Computed values

We ran a mean-field microkinetic model on r2SCAN+rVV10//rev-vdW-DF2 (worse than guessing on published processes) on thermal Ir ALD (precursor: Ir(COD)Cp, reactant: NH₃, substrate: Ir(211)) (doses: 10 Pa for 2 s then 100 Pa for 10 s, with 5 s purges, cod: 1,5-cyclooctadiene) (remark: this model missed its lab check; every site acts as a step edge in the model; the precursor already loosens a ligand as it lands; the model has no sink for the precursor's carbon, so any that stays limits growth; self-limited growth; the cycles swing, perhaps falsely, and their mean is taken) and found that its net areal density of Ir atoms added per cycle at 400 °C is 0.66 atoms/nm².